HSE06 hybrid DFT predicts that CuInOS (space group R$\bar{3}$m, rhombohedral) has a theoretical E$_g$ of 0.00 eV.
r2SCAN meta-GGA predicts that HgLi$_2$I$_4$ (space group P$\bar{4}$2m, tetragonal) has a harmonic mean of the directional hole effective masses of 0.662 m_0.